Sn3S2Se4 (C2/m), C2/m configuration, 33% heteroatomic pairs; LDA (remark: doubtful: it includes the strain energy of another functional's geometry); formation energy per atom -0.39 eV/atom
ordered PbTi0.5Zr0.5O3 (P4/mcc); SevenNet-l3i5 (machine-learned potential); formation energy per atom -2.34 eV/atom
SnTiReTe6 (Cm); r²SCAN (remark: doubtful: it includes the strain energy of another functional's geometry); formation energy per atom -0.27 eV/atom
Fe3Ni5 (Pmm2); GGA-PBE; formation energy per atom -0.03 eV/atom
α-gallium oxide; GGA-PBE (remark: doubtful: it includes the strain energy of another functional's geometry); formation energy per atom -1.75 eV/atom; vs observed: Ga2O3 (C2/m): formation enthalpy = -1080 kJ/mol (298 K)
CaPbHfTiO6 (P-421m); SCAN (remark: doubtful: it includes the strain energy of another functional's geometry); formation energy per atom -3.14 eV/atom
PbSnO2S (P4/mmm); GGA-PBEsol; formation energy per atom -0.91 eV/atom
AuCuSn2 (R-3); PW91; formation energy per atom -0.01 eV/atom